| compound | case | functional | Al–Si separation averaged over 4 neighbours of the defect's aluminum atom (64-site supercell, single-k-point sampling) [angstrom] |
|---|---|---|---|
| diamond cubic elemental silicon | Al interstitial (Al_i), defect charge +1, local symmetry Td | PBEsol at r2SCAN's lattice | 2.486 |